Computed values

Formula; Symmetry; Method; Remark; Result
monoclinic C2H11N9O8; #9; r2SCAN+rVV10 shifted to the HSE06 gap; -; "onset of direct absorption at 1 per μm 4.71 eV; theoretical onset above band gap 0.03 eV; onset of direct absorption at 10 per μm 5.02 eV; direct absorption at 589 nm 0.00 per μm; efficiency of an ideal solar cell 0.5 μm thick by direct absorption 0.0 %"
PbSn(PO4)2; P21/c; DFT (r2SCAN); -; "hole mass (at 3° from c) 1.9 m_e; hole mass (along b) 8.3 m_e; hole mass (at 3° from the normal to the bc plane) 16 m_e"
BiMgCrO5; P21/c; r2SCAN+U; -; "other spins edge below the valence band top 1.91 eV; other spins edge above the conduction band bottom 0.98 eV"
orthorhombic AlZn3Sc3; #44; DFT (r2SCAN); metallic, and in good metals electrons carry most of the heat; "bulk over shear modulus 1.49; longitudinal sound speed 5.79 km/s; transverse sound speed 3.45 km/s; mean sound speed 3.82 km/s; Debye temperature 430 K; minimum lattice thermal conductivity 1.0 W/(m K)"